Calculated properties

## CoRuMo (space group P63/mmc), using the TaRuCo cell parameters
LAK results
remark: doubtful: the average over energy may be far from the value at the Fermi level itself, and can even change the other way
mean density of states in a window of roughly ±0.2 eV centred on E_F: 0.680 states/eV per atom

## rock-salt USb
optB86b-vdW results
mean density of states in a window of roughly ±0.2 eV centred on E_F: 3.567 states/eV per atom
average Fermi velocity: 0.892 10⁵ m/s
degree of spin polarisation around E_F: 86.50 %
highest spin magnetic moment among all atomic sites: 2.394 Bohr magnetons
observed: ordered moment 2.82 μB (for U, antiferromagnetic)

## MoHfN2 (space group P-6m2)
LAK results
mean density of states in a window of roughly ±0.2 eV centred on E_F: 0.354 states/eV per atom

## Co5Sc4Mg (space group P4/mmm)
LAK results
mean density of states in a window of roughly ±0.2 eV centred on E_F: 0.328 states/eV per atom

## NiGdO2 (space group P4/mmm), under 4 GPa
TASK results
mean density of states in a window of roughly ±0.2 eV centred on E_F: 0.124 states/eV per atom
degree of spin polarisation around E_F: 51.48 %
highest spin magnetic moment among all atomic sites: 6.758 Bohr magnetons

## V7Mo2 (space group C2/m)
MS0 results
mean density of states in a window of roughly ±0.2 eV centred on E_F: 1.381 states/eV per atom

## W2CoNiSi2 (space group R-3m)
LDA results
mean density of states in a window of roughly ±0.2 eV centred on E_F: 0.741 states/eV per atom

## Al2ZnTa (space group I4/mmm)
HSE12s results
mean density of states in a window of roughly ±0.2 eV centred on E_F: 0.313 states/eV per atom
average Fermi velocity: 6.137 10⁵ m/s
shear modulus (VRH average): 98.34 GPa
Young's modulus (Voigt–Reuss–Hill average): 238.7 GPa
elastic stiffness coefficient c11: 219.2 GPa
elastic stiffness coefficient c12: 135.4 GPa